chalcopyrite-type BeSiP2, point defect H(i) / r²SCAN+rVV10 / relaxation volume of one H interstitial 4.8 Å3 / difference in total cell magnetic moment (with minus without one interstitial H atom) 0.00 μB
Ru3IrTe8 [P2/m], point defect H(i) / r2SCAN meta-GGA / relaxation volume of one H interstitial 6.5 Å3 / difference in total cell magnetic moment (with minus without one interstitial H atom) 0.00 μB
TiOsIrGa [F-43m], interstitial H / r2SCAN meta-GGA / relaxation volume of one H interstitial 4.5 Å3 / difference in total cell magnetic moment (with minus without one interstitial H atom) 0.96 μB
LiSb2Te2 [Cm], point defect H(i) / r²SCAN+rVV10 / relaxation volume of one H interstitial 0.2 Å3 / difference in total cell magnetic moment (with minus without one interstitial H atom) 0.00 μB
Ba2TaMoO6 [Fm-3m], point defect H(i) / r2SCAN meta-GGA / relaxation volume of one H interstitial 5.8 Å3 / difference in total cell magnetic moment (with minus without one interstitial H atom) 0.17 μB
rock-salt YN [Fm-3m], interstitial H / r2SCAN meta-GGA / relaxation volume of one H interstitial 2.3 Å3 / difference in total cell magnetic moment (with minus without one interstitial H atom) 0.00 μB
BeMoN2 [P6_3mc], point defect H(i) / r2SCAN meta-GGA / relaxation volume of one H interstitial 3.1 Å3 / difference in total cell magnetic moment (with minus without one interstitial H atom) 0.00 μB
Au2Al3Si [Pn-3m], point defect H(i) / r2SCAN meta-GGA / relaxation volume of one H interstitial 6.6 Å3 / difference in total cell magnetic moment (with minus without one interstitial H atom) 0.00 μB
wurtzite-derived orthorhombic ZnSnN2 [Pna2_1], point defect H(i) / r2SCAN meta-GGA (remark: in a cell of 16 atoms) / relaxation volume of one H interstitial 10.9 Å3